Compound & Space group & System & Functional & Remark & Result \\
\hline
GePt$_{4}$Si$_{3}$ & #6 & uniaxially strained by +0.5% along [010] & PBE & - & DOS near E$_{F}$ (about ±0.2 eV) 0.244 states/eV per atom; E(ε) − E(0) 0.188 meV atom⁻¹; uniaxial normal stress (compression negative) 0.638 GPa \\
Cd3MnAs2I2 & P3m1 & +2% uniaxial strain along [1-100] & PBEsol & doubtful & DOS near E$_{F}$ (about ±0.2 eV) 0.121 states/eV per atom; spin polarization ratio near the Fermi energy -45.27 % \\
Mo$_{2}$P$_{4}$ReTa & #25 & +1% biaxial strain parallel to (001) & PBEsol & - & DOS near E$_{F}$ (about ±0.2 eV) 0.403 states/eV per atom \\
INNb & #187 & - & PBE & - & DOS near E$_{F}$ (about ±0.2 eV) 0.677 states/eV per atom \\
barium silicide & #139 & - & LDA & - & DOS near E$_{F}$ (about ±0.2 eV) 0.396 states/eV per atom; ⟨v$_{F}$⟩ 8.324 10⁵ m/s \\
CoIrNiSi$_{6}$ & #156 & under 4.5 GPa pressure & SCAN & - & DOS near E$_{F}$ (about ±0.2 eV) 0.218 states/eV per atom \\
InSnTe$_{2}$ & #123 & -1% biaxial strain parallel to (001) & LDA & doubtful & DOS near E$_{F}$ (about ±0.2 eV) 0.396 states/eV per atom \\
AgAlCu & #44 & under 3 GPa pressure & PBEsol & - & DOS near E$_{F}$ (about ±0.2 eV) 0.220 states/eV per atom; ⟨v$_{F}$⟩ 11.06 10⁵ m/s \\
O$_{3}$SrV & #221 & constrained to the SrMoO$_{3}$ lattice & r2SCAN & - & DOS near E$_{F}$ (about ±0.2 eV) 0.340 states/eV per atom; spin polarization ratio near the Fermi energy 99.99 %; highest spin magnetic moment among all atomic sites 1.075 μB \\
C$_{2}$TiW & #25 & - & PBEsol & - & DOS near E$_{F}$ (about ±0.2 eV) 0.839 states/eV per atom; ⟨v$_{F}$⟩ 2.657 10⁵ m/s \\
HoAs & Fm-3m & -1.5% biaxial strain in the (110) plane & revTPSS & not the ground state & DOS near E$_{F}$ (about ±0.2 eV) 0.441 states/eV per atom; ⟨v$_{F}$⟩ 1.621 10⁵ m/s; spin polarization ratio near the Fermi energy -62.20 %; highest spin magnetic moment among all atomic sites 3.750 μB \\
GeNi$_{2}$Si & #31 & - & WC & doubtful & DOS near E$_{F}$ (about ±0.2 eV) 0.316 states/eV per atom \\